Q: What does vdW-DF2 give for a neutral I vacancy defect in KSrBrI2 (Cmcm, No. 63) (30-site supercell)?
A: The net spin moment of the cell is 0.967 μB and the largest spin moment on one atom is 0.051 μB.

Q: What does optB86b-vdW give for neutral antisite Zn on the Sc sublattice in Sc4CdZnO8 (F-43m, No. 216) (28-site supercell)?
A: The net spin moment of the cell is 0.999 μB and the largest spin moment on one atom is 0.128 μB.